DFT results

ordered Ge<sub>0.25</sub>Si<sub>0.75</sub> (001) surface (Cmcm), 7.8 Å film, hydrogen-capped
functional: GGA-PBEsol
calculated E<sub>g</sub>: 1.1 eV

YPt<sub>5</sub> (P6/mmm)
functional: GGA-PBEsol
V/N: 18 A^3/atom

TaTiSi<sub>2</sub>, (010) slab, about 10 Å thick (on the ordered crystal's own axes)
functional: HSE06 hybrid DFT
calculated E<sub>g</sub>: 0.0 eV

orthorhombic lanthanum scandium oxide (001) surface (Pnma), 8.5 Å film
functional: GGA-PBE
remark: doubtful: it includes the strain energy of another functional's geometry
surface energy: 1.1 J/m²